Calculated properties

γ-indium sulphide in #164, +2% biaxial strain in (0001), no Poisson relaxation
functional: PBE+D3(BJ)
calculated direct band gap: 1.073 eV
measured: unstrained In2S3 (β, tetragonal, spinel type, I41/amd): smallest direct gap = 2.03 eV